Relaxed structures from a DFT study of N on Si's site near the interface of pseudomorphic Si0.75Ge0.25 on Si(001)

They can include metastable forms and reference structures, such as a clean host or a free molecule. Learned potentials proposed many of the starting structures, and made any amorphous part.

A periodic cell (Ge30NSi209, net moment 1 μB), relaxed in r2SCAN:
240
Lattice="12.174 0 0 0 12.174 0 0 0 32.9198" pbc="T T T"
Si 7.914 0.6 0.687
Si 11.563 1.854 0.69
Si 3.037 3.033 0.708
Si 6.679 4.287 0.689
Ge 10.342 5.475 0.713
Si 1.829 6.685 0.707
Si 5.469 7.927 0.705
Ge 9.12 9.134 0.712
Ge 0.627 10.31 0.69
Si 4.268 11.566 0.714
Ge 0.011 0.026 2.09
Si 3.658 1.217 2.083
Ge 7.309 2.444 2.086
Si 10.968 3.633 2.108
Si 2.407 4.851 2.064
Si 6.106 6.11 2.059
Si 9.75 7.309 2.122
Si 1.229 8.481 2.111
Si 4.857 9.74 2.09
Si 8.472 10.979 2.091
Ge 4.249 5.497 3.445
Si 7.911 6.711 3.446
Si 1.862 0.611 3.474
Si 5.469 1.799 3.468
Si 9.162 3.03 3.483
Si 0.603 4.275 3.467
Si 11.58 7.896 3.483
Si 3.039 9.137 3.473
Si 6.67 10.354 3.469
Ge 10.305 11.569 3.503
Si 7.295 8.518 4.805
Si 10.972 9.711 4.84
Si 2.465 10.976 4.835
Si 6.088 0.005 4.851
Si 9.719 1.245 4.904
Ge 1.21 2.436 4.881
Ge 4.87 3.627 4.888
Ge 8.532 4.879 4.865
Si 0.004 6.077 4.866
Si 3.612 7.319 4.851
Si 7.887 0.642 6.24
Si 1.823 6.682 6.238
Ge 5.479 7.882 6.221
Ge 9.135 9.085 6.22
Ge 0.619 10.37 6.237
Si 4.261 11.616 6.216
Si 11.533 1.828 6.286
Si 3.032 3.048 6.299
Si 6.707 4.253 6.279
Si 10.382 5.466 6.266
Si 3.659 1.225 7.642
Si 7.303 2.44 7.643
Si 2.428 4.876 7.641
Si 6.078 6.05 7.646
Si 9.721 7.25 7.635
Si 1.209 8.5 7.597
Ge 4.883 9.786 7.616
Ge 8.541 10.981 7.637
Si 0 0.031 7.66
Si 10.955 3.652 7.661
Si 1.834 0.632 9.013
Si 5.48 1.852 9.01
Si 9.122 3.034 9.026
Si 0.614 4.266 9.024
Si 4.258 5.438 9.014
Si 7.904 6.65 8.996
Ge 11.556 7.918 9.019
Ge 3.007 9.143 9.016
Si 6.711 10.356 9.022
Si 10.38 11.585 9.05
Ge 6.128 0.024 10.409
Si 9.741 1.224 10.406
Si 1.253 2.454 10.39
Si 4.859 3.638 10.418
Si 8.476 4.848 10.386
Si 0.024 6.078 10.404
Ge 3.656 7.268 10.427
Ge 7.314 8.505 10.399
Si 10.956 9.764 10.43
Si 2.381 10.985 10.393
Si 7.967 0.622 11.826
Ge 11.599 1.814 11.796
Si 3.037 3.043 11.806
Si 6.672 4.264 11.792
Ge 10.32 5.509 11.757
Si 1.806 6.675 11.814
Si 5.495 7.874 11.814
Si 9.141 9.162 11.798
Si 0.611 10.344 11.791
Ge 4.223 11.579 11.784
Si 3.6 1.216 13.197
Si 7.322 2.455 13.151
Ge 10.97 3.691 13.229
Si 2.443 4.871 13.182
Si 6.064 6.074 13.203
Si 9.694 7.336 13.157
Si 1.239 8.525 13.151
Ge 4.883 9.713 13.199
Si 8.56 10.961 13.199
Si 0.017 12.132 13.195
Ge 5.471 1.838 14.547
Si 7.901 6.7 14.54
Ge 11.548 7.94 14.529
Si 1.812 0.538 14.585
Si 9.099 3.067 14.559
Si 0.666 4.3 14.594
Si 4.219 5.509 14.592
Si 3.025 9.113 14.573
Si 6.736 10.361 14.563
Si 10.399 11.527 14.582
Ge 9.726 1.208 15.926
Ge 1.23 2.419 15.939
Si 4.864 3.695 15.939
Si 8.517 4.887 15.918
Si 7.314 8.524 15.909
Si 6.08 12.155 15.932
Ge 0.053 6.142 16.02
Si 3.594 7.34 15.996
Si 11.01 9.728 16.009
Si 2.399 10.88 15.989
Si 7.878 0.587 17.309
Si 11.578 1.762 17.323
Si 3.053 3.119 17.311
Si 6.699 4.283 17.285
Si 10.339 5.446 17.298
Si 5.481 7.935 17.266
Si 9.134 9.113 17.279
Si 4.239 11.574 17.275
Si 1.783 6.96 17.507
Si 0.686 10.107 17.467
Si 3.637 1.246 18.641
Si 7.297 2.44 18.641
Si 6.124 6.121 18.64
Si 9.851 7.323 18.632
Si 4.757 9.716 18.627
Si 8.479 10.922 18.648
Si 10.972 3.618 18.658
Si 2.428 4.976 18.667
N 1.232 8.519 18.653
Si 0.014 12.066 18.657
Si 11.823 7.994 19.812
Si 2.791 9.042 19.809
Si 1.812 0.607 19.999
Si 5.471 1.827 20
Si 9.13 3.037 20.002
Si 0.625 4.267 20.005
Si 4.291 5.493 20.007
Si 7.982 6.722 19.991
Si 6.621 10.319 19.993
Si 10.323 11.547 20
Si 8.533 4.878 21.347
Si 0.044 6.151 21.282
Si 3.59 7.335 21.282
Si 7.301 8.52 21.346
Si 11.019 9.704 21.279
Si 2.389 10.891 21.274
Si 6.073 12.163 21.347
Si 9.732 1.208 21.356
Si 1.217 2.434 21.358
Si 4.874 3.655 21.358
Si 7.905 0.598 22.708
Si 11.56 1.83 22.711
Si 3.044 3.04 22.712
Si 6.703 4.265 22.708
Si 10.375 5.522 22.661
Si 1.832 6.692 22.707
Si 5.44 7.928 22.664
Si 9.166 9.112 22.661
Si 0.601 10.353 22.703
Si 4.23 11.518 22.659
Si 3.639 1.186 24.04
Si 10.966 3.681 24.042
Si 6.061 6.098 24.042
Si 8.546 10.941 24.044
Si 12.171 0.003 24.07
Si 7.305 2.431 24.064
Si 2.433 4.866 24.071
Si 9.741 7.308 24.057
Si 1.216 8.523 24.062
Si 4.865 9.734 24.056
Si 1.825 0.607 25.428
Si 5.469 1.807 25.408
Si 9.136 3.057 25.411
Si 0.606 4.266 25.429
Si 4.258 5.476 25.427
Si 7.9 6.701 25.405
Si 11.563 7.916 25.427
Si 3.042 9.13 25.425
Si 6.707 10.338 25.406
Si 10.348 11.567 25.43
Si 9.742 1.228 26.783
Si 1.216 2.437 26.79
Si 4.864 3.639 26.776
Si 8.509 4.873 26.777
Si 12.169 6.09 26.793
Si 3.649 7.303 26.788
Si 7.305 8.52 26.782
Si 10.957 9.741 26.793
Si 2.436 10.956 26.79
Si 6.092 12.165 26.776
Si 7.911 0.613 28.144
Si 6.688 4.253 28.144
Si 10.336 5.478 28.147
Si 5.478 7.91 28.145
Si 4.265 11.564 28.149
Si 11.566 1.83 28.155
Si 3.044 3.045 28.151
Si 1.824 6.699 28.154
Si 9.128 9.132 28.152
Si 0.611 10.349 28.154
Si 0.004 0.003 29.516
Si 3.654 1.219 29.516
Si 7.298 2.432 29.516
Si 10.951 3.656 29.52
Si 2.435 4.872 29.515
Si 6.076 6.08 29.509
Si 9.73 7.302 29.513
Si 1.22 8.525 29.519
Si 4.873 9.735 29.509
Si 8.521 10.963 29.514
Si 1.829 0.61 30.883
Si 5.474 1.828 30.89
Si 9.122 3.04 30.881
Si 0.612 4.265 30.88
Si 4.255 5.48 30.888
Si 7.899 6.694 30.872
Si 11.561 7.908 30.87
Si 3.054 9.127 30.881
Si 6.692 10.351 30.877
Si 10.35 11.573 30.876
Si 1.219 2.438 32.247
Si 8.494 4.866 32.233
Si 0.017 6.097 32.241
Si 7.274 8.516 32.235
Si 10.951 9.736 32.216
Si 2.472 10.961 32.236
Si 9.741 1.219 32.253
Si 4.856 3.654 32.258
Si 3.65 7.305 32.261
Si 6.085 12.172 32.253

A periodic cell (Ge30NSi209, charge +1), relaxed in r2SCAN:
240
Lattice="12.174 0 0 0 12.174 0 0 0 32.9198" pbc="T T T"
Si 7.907 0.596 0.686
Si 11.557 1.85 0.689
Si 3.03 3.028 0.707
Si 6.673 4.282 0.689
Ge 10.336 5.47 0.712
Si 1.821 6.679 0.708
Si 5.461 7.919 0.708
Ge 9.112 9.129 0.713
Ge 0.62 10.306 0.691
Si 4.262 11.561 0.715
Ge 0.01 0.025 2.088
Si 3.656 1.215 2.082
Ge 7.308 2.442 2.084
Si 10.967 3.63 2.106
Si 2.405 4.848 2.063
Si 6.104 6.106 2.06
Si 9.749 7.306 2.121
Si 1.228 8.479 2.11
Si 4.854 9.737 2.09
Si 8.47 10.977 2.088
Ge 4.247 5.497 3.443
Si 7.911 6.713 3.445
Si 1.861 0.611 3.471
Si 5.467 1.8 3.466
Si 9.161 3.032 3.48
Si 0.602 4.275 3.464
Si 11.579 7.897 3.481
Si 3.038 9.137 3.472
Si 6.669 10.357 3.466
Ge 10.304 11.572 3.5
Si 6.091 0.009 4.848
Si 3.616 7.322 4.848
Si 7.302 8.525 4.8
Si 10.977 9.718 4.834
Si 2.468 10.979 4.833
Si 9.723 1.249 4.901
Ge 1.215 2.437 4.877
Ge 4.874 3.629 4.885
Ge 8.536 4.881 4.862
Si 0.008 6.081 4.862
Si 7.889 0.653 6.236
Si 1.826 6.689 6.233
Ge 5.486 7.891 6.212
Ge 9.142 9.098 6.216
Ge 0.621 10.378 6.233
Si 4.263 11.624 6.213
Si 11.539 1.834 6.279
Si 3.037 3.053 6.295
Si 6.711 4.258 6.275
Si 10.387 5.473 6.261
Si 3.666 1.232 7.641
Si 7.31 2.448 7.644
Si 2.436 4.884 7.633
Si 6.093 6.064 7.635
Si 9.736 7.265 7.626
Si 1.217 8.51 7.59
Ge 4.893 9.795 7.607
Ge 8.556 10.999 7.633
Si 0.007 0.04 7.658
Si 10.967 3.66 7.651
Si 1.838 0.648 9.011
Si 5.485 1.862 9.012
Si 9.139 3.042 9.015
Si 0.622 4.279 9.016
Si 4.272 5.456 8.994
Si 7.921 6.663 8.986
Ge 11.565 7.936 9.015
Ge 3.014 9.16 9.007
Si 6.721 10.369 9.012
Si 10.388 11.608 9.057
Ge 6.153 0.028 10.409
Si 9.758 1.251 10.419
Si 1.258 2.471 10.388
Si 4.873 3.665 10.401
Si 8.513 4.864 10.366
Si 0.04 6.096 10.393
Ge 3.669 7.283 10.407
Ge 7.344 8.524 10.383
Si 10.966 9.784 10.426
Si 2.388 11 10.386
Si 7.985 0.627 11.836
Ge 11.612 1.858 11.82
Si 3.047 3.084 11.783
Si 6.712 4.263 11.752
Ge 10.344 5.53 11.755
Si 1.823 6.7 11.801
Si 5.512 7.883 11.787
Si 9.156 9.178 11.805
Si 0.614 10.379 11.789
Ge 4.227 11.604 11.777
Si 7.343 2.472 13.137
Si 6.142 6.088 13.141
Si 1.239 8.549 13.127
Si 3.631 1.271 13.163
Si 2.443 4.902 13.178
Si 9.727 7.355 13.156
Ge 4.935 9.724 13.176
Si 8.598 10.971 13.218
Si 0.027 12.163 13.204
Ge 11.007 3.751 13.267
Si 1.843 0.639 14.536
Ge 5.49 1.875 14.537
Si 9.118 3.075 14.546
Si 4.288 5.49 14.511
Si 7.93 6.707 14.533
Ge 11.568 7.977 14.544
Si 3.005 9.17 14.545
Si 6.756 10.376 14.577
Si 10.435 11.531 14.625
Si 0.69 4.399 14.671
Si 3.855 7.402 15.752
Si 6.125 0.028 15.915
Ge 9.751 1.23 15.928
Ge 1.238 2.475 15.949
Si 4.862 3.719 15.945
Si 8.508 4.874 15.898
Si 7.365 8.534 15.899
Si 2.49 11.016 15.9
Ge 0.086 6.278 16.138
Si 11.09 9.734 16.063
Si 7.912 0.605 17.309
Si 11.599 1.775 17.328
Si 3.014 3.249 17.332
Si 6.696 4.29 17.285
Si 10.304 5.425 17.291
Si 5.506 7.959 17.289
Si 9.176 9.098 17.314
Si 4.29 11.67 17.258
Si 0.891 10.212 17.417
Si 1.099 7.247 18.227
N 1.772 8.907 18.319
Si 3.634 1.337 18.635
Si 7.295 2.445 18.643
Si 6.034 6.092 18.646
Si 4.9 9.823 18.6
Si 8.538 10.938 18.643
Si 10.955 3.61 18.664
Si 2.324 5.133 18.718
Si 9.631 7.207 18.656
Si 0.068 12.089 18.659
Si 2.929 9.188 19.691
Si 11.533 7.633 19.915
Si 1.841 0.637 20.006
Si 5.471 1.847 20.005
Si 9.121 3.012 20.014
Si 0.58 4.229 20.049
Si 4.218 5.507 20.026
Si 7.83 6.663 20.031
Si 6.709 10.354 20.003
Si 10.385 11.505 19.988
Si 3.529 7.388 21.233
Si 11.021 9.608 21.239
Si 6.077 0.001 21.349
Si 2.41 10.914 21.261
Si 9.742 1.165 21.35
Si 1.206 2.413 21.383
Si 4.839 3.66 21.364
Si 8.482 4.833 21.373
Si 12.093 5.981 21.445
Si 7.268 8.514 21.361
Si 7.907 0.583 22.712
Si 11.544 1.798 22.724
Si 3.026 3.036 22.728
Si 6.658 4.243 22.73
Si 1.786 6.692 22.689
Si 5.384 7.941 22.656
Si 9.159 9.078 22.656
Si 0.602 10.305 22.657
Si 4.235 11.522 22.663
Si 10.273 5.42 22.782
Si 3.627 1.178 24.045
Si 6.025 6.101 24.036
Si 8.535 10.913 24.039
Si 12.159 12.126 24.048
Si 7.285 2.407 24.077
Si 10.922 3.602 24.109
Si 2.414 4.873 24.065
Si 9.707 7.287 24.087
Si 1.197 8.508 24.064
Si 4.843 9.734 24.067
Si 1.805 0.58 25.417
Si 5.453 1.787 25.42
Si 0.588 4.251 25.432
Si 4.235 5.468 25.431
Si 7.859 6.693 25.419
Si 11.545 7.9 25.433
Si 3.021 9.119 25.43
Si 6.694 10.321 25.409
Si 10.336 11.538 25.425
Si 9.095 3.008 25.459
Si 9.721 1.184 26.805
Si 1.203 2.416 26.782
Si 4.849 3.627 26.777
Si 8.484 4.859 26.784
Si 12.152 6.075 26.797
Si 3.631 7.294 26.793
Si 7.281 8.509 26.797
Si 10.941 9.722 26.8
Si 2.418 10.942 26.795
Si 6.079 12.145 26.783
Si 3.029 3.027 28.149
Si 10.317 5.466 28.148
Si 7.892 0.583 28.162
Si 11.553 1.813 28.155
Si 6.667 4.24 28.152
Si 1.808 6.686 28.157
Si 5.456 7.899 28.156
Si 9.111 9.117 28.159
Si 0.595 10.336 28.159
Si 4.249 11.547 28.152
Si 3.645 1.206 29.517
Si 7.286 2.417 29.519
Si 10.938 3.643 29.518
Si 2.423 4.858 29.513
Si 6.061 6.069 29.515
Si 9.717 7.288 29.517
Si 1.207 8.513 29.523
Si 4.857 9.723 29.519
Si 8.506 10.941 29.529
Si 12.167 12.165 29.52
Si 1.82 0.6 30.884
Si 5.463 1.817 30.893
Si 9.112 3.029 30.881
Si 0.6 4.255 30.878
Si 4.241 5.469 30.89
Si 7.887 6.684 30.876
Si 11.549 7.898 30.872
Si 3.039 9.116 30.886
Si 6.677 10.337 30.887
Si 10.339 11.563 30.88
Si 1.212 2.431 32.246
Si 8.487 4.857 32.233
Si 0.01 6.088 32.24
Si 7.265 8.504 32.241
Si 10.944 9.727 32.219
Si 2.464 10.954 32.239
Si 9.734 1.211 32.254
Si 4.849 3.646 32.259
Si 3.64 7.295 32.263
Si 6.078 12.164 32.255

A periodic cell (Ge30NSi209, charge -1), relaxed in r2SCAN:
240
Lattice="12.174 0 0 0 12.174 0 0 0 32.9198" pbc="T T T"
Si 7.923 0.602 0.688
Si 11.574 1.856 0.692
Si 3.049 3.034 0.709
Si 6.69 4.29 0.689
Ge 10.353 5.479 0.716
Si 1.84 6.688 0.709
Si 5.48 7.93 0.704
Ge 9.132 9.14 0.715
Ge 0.639 10.313 0.691
Si 4.278 11.568 0.713
Ge 0.014 0.026 2.091
Si 3.661 1.216 2.084
Ge 7.311 2.444 2.086
Si 10.971 3.633 2.109
Si 2.41 4.85 2.064
Si 6.109 6.11 2.057
Si 9.753 7.311 2.124
Si 1.232 8.481 2.111
Si 4.859 9.739 2.09
Si 8.474 10.98 2.093
Ge 4.25 5.496 3.445
Si 7.911 6.71 3.445
Si 1.861 0.612 3.474
Si 5.469 1.797 3.468
Si 9.162 3.029 3.483
Si 0.603 4.275 3.467
Si 11.58 7.895 3.484
Si 3.039 9.136 3.473
Si 6.669 10.351 3.469
Ge 10.306 11.569 3.505
Si 6.079 0 4.85
Si 7.286 8.512 4.804
Si 10.965 9.708 4.841
Si 2.457 10.973 4.834
Si 9.711 1.242 4.905
Ge 1.2 2.433 4.881
Ge 4.861 3.623 4.886
Ge 8.524 4.875 4.865
Si 12.171 6.074 4.868
Si 3.604 7.315 4.851
Si 7.876 0.636 6.237
Si 1.813 6.679 6.239
Ge 5.467 7.876 6.221
Ge 9.124 9.077 6.218
Ge 0.609 10.366 6.237
Si 4.249 11.613 6.214
Si 11.521 1.826 6.287
Si 3.02 3.046 6.297
Si 6.696 4.247 6.277
Si 10.372 5.461 6.267
Si 3.638 1.22 7.638
Si 7.285 2.432 7.639
Si 2.411 4.87 7.642
Si 6.057 6.04 7.646
Si 9.703 7.243 7.636
Si 1.191 8.494 7.598
Ge 4.86 9.779 7.612
Ge 8.519 10.97 7.632
Si 12.156 0.026 7.66
Si 10.936 3.647 7.663
Si 1.814 0.627 9.012
Si 5.456 1.848 9.004
Si 9.098 3.025 9.026
Si 0.595 4.258 9.025
Si 4.237 5.428 9.019
Si 7.881 6.64 8.994
Ge 11.536 7.91 9.02
Ge 2.985 9.136 9.018
Si 6.684 10.348 9.017
Si 10.355 11.572 9.041
Ge 6.088 0.016 10.397
Si 9.709 1.204 10.396
Si 1.23 2.446 10.393
Si 4.83 3.622 10.425
Si 8.439 4.836 10.386
Si 12.17 6.068 10.405
Ge 3.628 7.257 10.429
Ge 7.279 8.494 10.391
Si 10.927 9.757 10.429
Si 2.352 10.978 10.393
Ge 10.284 5.493 11.747
Si 7.92 0.618 11.808
Ge 11.569 1.784 11.779
Si 3.011 3.025 11.821
Si 6.635 4.259 11.805
Si 1.777 6.662 11.817
Si 5.464 7.866 11.816
Si 9.101 9.154 11.786
Si 0.582 10.332 11.792
Ge 4.19 11.572 11.785
Si 9.644 7.322 13.137
Si 1.2 8.511 13.15
Si 3.561 1.191 13.219
Si 7.281 2.438 13.153
Ge 10.922 3.651 13.198
Si 2.413 4.858 13.188
Si 6.014 6.071 13.22
Ge 4.845 9.706 13.197
Si 8.498 10.958 13.172
Si 12.164 12.119 13.201
Si 0.614 4.239 14.548
Si 7.859 6.697 14.543
Ge 11.494 7.913 14.503
Si 10.329 11.531 14.537
Si 1.783 0.494 14.626
Ge 5.435 1.828 14.562
Si 9.063 3.048 14.554
Si 4.165 5.523 14.628
Si 2.989 9.104 14.569
Si 6.691 10.358 14.563
Ge 9.706 1.196 15.927
Ge 1.211 2.404 15.946
Si 4.827 3.695 15.946
Si 8.47 4.867 15.906
Ge 12.154 6.062 15.937
Si 7.244 8.517 15.912
Si 10.905 9.727 15.93
Si 6.043 12.144 15.95
Si 3.512 7.363 16.041
Si 2.359 10.82 16.039
Si 7.862 0.579 17.313
Si 11.578 1.711 17.334
Si 3.018 3.153 17.33
Si 6.663 4.28 17.289
Si 10.295 5.409 17.274
Si 5.422 7.962 17.301
Si 9.079 9.1 17.261
Si 4.219 11.551 17.317
Si 1.583 6.983 17.445
Si 0.546 9.978 17.408
N 0.617 8.334 18.196
Si 3.634 1.264 18.646
Si 7.291 2.442 18.641
Si 10.965 3.592 18.647
Si 6.066 6.12 18.639
Si 9.738 7.277 18.606
Si 2.374 5.045 18.668
Si 4.853 9.76 18.725
Si 8.535 10.935 18.652
Si 0.059 11.998 18.66
Si 11.739 7.97 19.643
Si 1.849 0.571 20.017
Si 5.475 1.837 20.008
Si 9.13 3.036 20.002
Si 0.615 4.256 20.002
Si 4.252 5.533 20.025
Si 7.916 6.706 19.989
Si 3.007 9.112 19.98
Si 6.717 10.356 20.01
Si 10.367 11.559 20
Si 0.08 6.195 21.217
Si 11.088 9.691 21.224
Si 1.243 2.424 21.347
Si 8.545 4.886 21.343
Si 6.113 0.012 21.366
Si 9.761 1.217 21.357
Si 4.881 3.681 21.35
Si 3.718 7.388 21.368
Si 7.343 8.531 21.362
Si 2.529 10.928 21.354
Si 10.416 5.552 22.626
Si 9.236 9.112 22.636
Si 7.943 0.614 22.718
Si 11.592 1.838 22.708
Si 3.066 3.052 22.713
Si 6.723 4.275 22.713
Si 1.876 6.724 22.673
Si 5.534 7.918 22.741
Si 0.665 10.359 22.671
Si 4.298 11.588 22.736
Si 11.001 3.706 24.021
Si 8.591 10.94 24.029
Si 0.034 -0.001 24.052
Si 3.692 1.24 24.087
Si 7.337 2.448 24.072
Si 2.457 4.895 24.052
Si 6.135 6.093 24.092
Si 9.784 7.315 24.053
Si 1.25 8.535 24.05
Si 4.915 9.752 24.08
Si 1.854 0.618 25.425
Si 5.514 1.846 25.443
Si 9.176 3.079 25.404
Si 0.639 4.281 25.419
Si 4.288 5.488 25.425
Si 7.966 6.7 25.434
Si 11.604 7.925 25.422
Si 3.074 9.141 25.423
Si 6.756 10.348 25.415
Si 10.386 11.574 25.421
Si 6.13 0.004 26.781
Si 9.774 1.24 26.772
Si 1.24 2.448 26.783
Si 4.898 3.669 26.798
Si 8.561 4.877 26.799
Si 0.027 6.099 26.792
Si 3.677 7.314 26.787
Si 7.344 8.527 26.79
Si 10.987 9.748 26.79
Si 2.463 10.965 26.787
Si 7.945 0.627 28.145
Si 5.508 7.919 28.144
Si 4.294 11.571 28.145
Si 11.592 1.84 28.152
Si 3.068 3.053 28.151
Si 6.723 4.274 28.158
Si 10.379 5.483 28.162
Si 1.854 6.705 28.154
Si 9.162 9.141 28.158
Si 0.638 10.357 28.152
Si 0.025 0.009 29.513
Si 3.676 1.224 29.513
Si 7.321 2.441 29.519
Si 10.98 3.658 29.529
Si 2.456 4.877 29.517
Si 6.103 6.096 29.518
Si 9.757 7.309 29.518
Si 1.242 8.531 29.518
Si 4.895 9.741 29.508
Si 8.546 10.973 29.515
Si 1.849 0.614 30.881
Si 5.493 1.833 30.889
Si 9.143 3.047 30.885
Si 0.636 4.268 30.887
Si 4.276 5.486 30.888
Si 7.923 6.706 30.879
Si 11.584 7.914 30.874
Si 3.074 9.131 30.879
Si 6.713 10.359 30.875
Si 10.371 11.581 30.878
Si 8.508 4.872 32.235
Si 0.032 6.1 32.244
Si 7.29 8.524 32.238
Si 10.966 9.74 32.218
Si 2.485 10.963 32.234
Si 6.098 0.002 32.252
Si 9.754 1.223 32.256
Si 1.234 2.438 32.25
Si 4.87 3.657 32.257
Si 3.662 7.308 32.261
